Calculated properties

crystal, space group, case, method, density of states within about 0.4 eV of the Fermi level [states/eV per atom]
TaMoS3Se, "P3m1, No. 156", "As dopant on a Se site (next to 3 Ta), substituted fraction x = 1/6", r2SCAN+D3(BJ)-ATM, 0.360
D022 tantalum trialuminide, -, -, vdW-DF3-opt1, 0.179